A substitutional Fe impurity at the vanadium site (Fe_{V}) in D022 vanadium trialuminide (1/9 substitution) was studied in r²SCAN, where its lattice constant a equals 3.752 Å, its lattice constant c equals 8.186 Å, its mean distance from the doped site to its 12 nearest neighbours equals 2.732 Å and its change in volume per atom equals -0.248 %.
Within r²SCAN, tetragonal Mg₅Hf₃ (space group P4/mmm, No. 123) is found to have a lattice constant a of 3.095 Å and a lattice constant c of 18.64 Å.
Within r²SCAN, Zr12N15Br (space group R3) is found to have a lattice constant a of 9.959 Å and a lattice constant c of 12.16 Å.
Cu substituting for Ni in Pt3Ni (space group Pmmm) (1 in 8) was studied in GGA-PBEsol, where its lattice constant a equals 2.723 Å, its lattice constant b equals 3.773 Å, its lattice constant c equals 5.464 Å, its mean distance from the doped site to its 12 nearest neighbours equals 2.695 Å and its change in volume per atom equals 0.146 %.
HfZr2Se3Te3 (space group Cm) was studied in r2SCAN+D3(BJ), where its lattice constant a equals 14.62 Å, its lattice constant b equals 3.860 Å, its lattice constant c equals 9.523 Å, its density equals 6.367 g/cm³, its mean distance to the nearest neighbour equals 2.741 Å and its β of the conventional cell equals 107.9 °.
orthorhombic NiAu₆Cu₅ (space group Immm, No. 71) was studied in r²SCAN, where its lattice constant a equals 4.055 Å, its lattice constant b equals 7.034 Å, its lattice constant c equals 12.13 Å, its density equals 14.96 g/cm³, its mean distance to the nearest neighbour equals 2.670 Å and its shortest distance between two atoms equals 2.662 Å.
Within r²SCAN, a substitutional Ca impurity at the vanadium site (Ca_{V}) in A15 V₃Ge (space group Pm3̄n, No. 223) (1/24 substitution) is found to have a lattice constant a of 4.783 Å, a mean distance from the doped site to its 14 nearest neighbours of 2.900 Å and a change in volume per atom of 3.029 %.
Sc4PAsBi2 (space group P2/m) was studied in r²SCAN, where its lattice constant a equals 6.882 Å, its lattice constant b equals 3.978 Å and its lattice constant c equals 7.127 Å.